Computed values

Crystal	Space group	System	Method	Static relative permittivity supplied to AMSET	Effective polar optical phonon energy ħω_po [meV]
CsZnAs	P6$_3$/mmc	temperature: 300, carriers: electrons, doping: 19	phonons at Γ and the response to a field (r2SCAN+rVV10)	12.5	16
Tl$_2$HgSnSe$_4$	I-42m	temperature: 300, carriers: holes, doping: 19	phonons at Γ and the response to a field (r2SCAN+rVV10)	26.7	12